formula; case; theory; remark; result
silanol-terminated SiO₂(101) in the α-cristobalite structure, αOH = 4.9 OH/nm² (single silanols only); reaction O-H* + AlMe2Cl → O-AlMeCl* + CH4 (first ligand exchange), 1.63 nm² simulation cell; r2SCAN+rVV10; -; "zero-point correction to the activation barrier (from the adsorbed state) -0.12 eV; zero-point correction to the transition-state energy (relative to the separated reactants) -0.06 eV; zero-point correction to the adsorption energy before reaction 0.06 eV; zero-point correction to the reaction energy (from the separated reactants to the separated products) 0.03 eV"
otherwise clean silicon(001)-2×1, strained by +3.0% in-plane; "reaction GeH3* → GeH2* + H* (decomposition of an adsorbed fragment; the group's H moves to a surface Si atom that is two bonds from its site, and its Ge atom bonds to a surface Si atom that is bonded to its site) at the two atoms of one dimer (Si-GeH3 and Si-H), 2.51 nm² simulation cell"; r2SCAN+rVV10; "a bare dimer is flat rather than buckled in some state; on this stretched face a flat dimer may be lower"; zero-point correction to the activation barrier -0.03 eV